DFT results

Crystal, Symmetry, System, Method, Result, measured
CsCl-type cesium iodide, -, at 2 GPa, PET-OMAD-S (machine-learned potential), isotropic shear modulus μ (Hill approximation) 11.34 GPa; aggregate Young's modulus Y (VRH) 29.02 GPa; c11 33.53 GPa; c12 16.24 GPa; c44 13.59 GPa; isotropic Poisson ratio (VRH) 0.280, "CsI (CsCl structure, Pm-3m) at ambient pressure: C11 24.6 GPa (298 K, adiabatic); CsI (CsCl type, Pm-3m) at ambient pressure: C12 6.61 GPa (single crystal, 298 K), Poisson's ratio 0.256 (300 K, Hill average of measured single-crystal constants, ultrasonic pulse); CsI (cubic, Pm-3m) at ambient pressure: shear modulus 7.1 GPa (293 K, polycrystalline average calculated from single-crystal elastic data), Young's modulus 18 GPa (293 K, polycrystal average from single-crystal data), C44 6.31 GPa (single crystal, 298 K)"
chalcopyrite magnesium germanium arsenide, -, at 2 GPa, r2SCAN, lowest zone-center optical phonon frequency (negative if imaginary) 72.33 1/cm, -
Y4AsBiSb2, Cmmm, -, LDA, E_form -1.30 eV/atom, -
MgScPtCu, F-43m, -, r2SCAN, c44 60.92 GPa; isotropic Poisson ratio (VRH) 0.335; longitudinal sound speed in the polycrystalline material 4.535 km s⁻¹; v_t (polycrystal) 2.258 km s⁻¹; elastic Debye temperature θ_D 297.3 K, -
CdZnIn4O8, R3m, -0.8% biaxial strain in the (0001) plane, M08-SO, theoretical energy band gap 4.83 eV, -
Mg3NiO4, Pm-3m, -3% uniaxial strain along [110], LDA, max. atomic spin moment m_s 1.072 μ_B, -
Mg6Ga2N, Fm-3m, -, r2SCAN+D3(BJ), E_form -0.35 eV/atom, -
Zr2Nb2VN5, P3m1, -, PET-OMAD-S (machine-learned potential), bulk modulus B 273 GPa, -
Ti2Mo2N3, I4/mmm, -, LDA, atomic volume 10.3 Å3/atom, -
Cs3AuIBr, Imm2, -, PBEsol, theoretical energy band gap 3.27 eV, -
Bi4Se3, R-3m, -, r2SCAN+D3(BJ), lowest zone-center optical phonon frequency (negative if imaginary) 13.98 1/cm, -
In7PAs6, R3m, +2% uniaxial strain along [11-20], HSE06, theoretical energy band gap 0.36 eV, -
Cu2CdHfSe2Te2, Fmm2, +0.5% biaxial strain in the (001) plane, PBEsol, "E_strained − E_unstrained 0.220 meV/atom; average in-plane normal stress (+ tensile, − compressive) 0.269 GPa", -
AuCd2Ga, R3m, -, r2SCAN, density ρ 9.391 g/cm³; average nearest-neighbor distance ⟨d_NN⟩ 2.711 Å; unit-cell parameter a 4.608 Å; lattice constant c 14.18 Å; avg. 1NN shell distance (Cd site) 3.017 Å, -
SrZn2Ag3, P6/mmm, on the lattice of SrMg2Ag3, r2SCAN, ρλ figure of merit for c-axis transport 9.609 10⁻¹⁶ Ω m², -
Ca2PdIn, P4/mmm, -, HSE06, atomic volume 25.5 Å3/atom, -